Computed values

When the (010) face of ZrPtSi (Pnma, No. 62) (3.9 Å thick) is calculated with SCAN, the WF is 4.44 eV. When the (110) face of MnFe (P4/mmm, No. 123) (6.9 Å thick) is calculated with DFT-PBEsol (remark: doubtful), the WF is 4.87 eV. When the (0001) face of 4H-Au (P6_3/mmc, No. 194) (7.2 Å thick) is calculated with RPBE, the WF is 5.01 eV. As measured, Au (fcc (A1), Fm-3m) has a work function of 4.9 eV. We ran DFT-r2SCAN on the (010) face of Nb3CN2 (Amm2, No. 38) (4.6 Å thick) and found that its WF is 4.11 eV.